{"compound": "Bi5 O15 V3", "space_group": "No. 1", "method": "r²SCAN+U", "calculated Eg (direct) [eV]": 2.62}
{"compound": "Li2 O9 Ta2 Te1", "space_group": "No. 161", "method": "HSE06 hybrid DFT", "calculated Eg (direct) [eV]": 4.89, "calculated Eg^SOC [eV]": 4.68, "density ρ [g/cm3]": 7.42, "E_compound − E_competing phases [meV atom⁻¹]": 19}